Crystal  Symmetry  Functional  Result
MgTiIrIn  F-43m, cubic  DFT (r2SCAN)  C44 79.94 GPa; Voigt-Reuss-Hill Poisson ratio ν_VRH 0.362
LaWN2  P4/mmm  PET-OMat-S (machine-learned potential)  C44 99.16 GPa; Voigt-Reuss-Hill Poisson ratio ν_VRH 0.213; longitudinal wave velocity of the polycrystalline aggregate 5.721 km/s; shear sound speed (polycrystalline) 3.454 km/s; Debye temperature from elastic constants 466.3 K
W2RhAg  I4/mmm, tetragonal  MACE-MPA-0 (machine-learned potential)  C44 132.5 GPa; Voigt-Reuss-Hill Poisson ratio ν_VRH 0.381
Sc3CoAl3Sn2  P-62m, hexagonal  MACE-MPA-0 (machine-learned potential)  C44 66.35 GPa; Voigt-Reuss-Hill Poisson ratio ν_VRH 0.253; longitudinal wave velocity of the polycrystalline aggregate 5.401 km/s; shear sound speed (polycrystalline) 3.104 km/s; Debye temperature from elastic constants 383.8 K
ordered InP0.6As0.2Sb0.2  R3m, rhombohedral  PET-MAD-S 1.6 (machine-learned potential)  C44 23.30 GPa; Voigt-Reuss-Hill Poisson ratio ν_VRH 0.304; Vickers hardness HV from an empirical formula 3.930 GPa; longitudinal wave velocity of the polycrystalline aggregate 4.245 km/s; shear sound speed (polycrystalline) 2.251 km/s; Debye temperature from elastic constants 246.9 K
Ir2B3  P63/mmc, hexagonal  PET-OMAD-S (machine-learned potential)  C44 128.0 GPa; Voigt-Reuss-Hill Poisson ratio ν_VRH 0.396; longitudinal wave velocity of the polycrystalline aggregate 5.206 km/s; shear sound speed (polycrystalline) 2.162 km/s; Debye temperature from elastic constants 338.8 K
SrV2PdO8  P-3, trigonal  PET-MAD-S 1.6 (machine-learned potential)  C44 45.98 GPa; Voigt-Reuss-Hill Poisson ratio ν_VRH 0.205; longitudinal wave velocity of the polycrystalline aggregate 4.324 km/s; shear sound speed (polycrystalline) 2.635 km/s; Debye temperature from elastic constants 364.1 K
MoMn4  I4/m  MACE-MPA-0 (machine-learned potential)  C44 99.55 GPa; Voigt-Reuss-Hill Poisson ratio ν_VRH 0.267; longitudinal wave velocity of the polycrystalline aggregate 4.785 km/s; shear sound speed (polycrystalline) 2.697 km/s; Debye temperature from elastic constants 387.6 K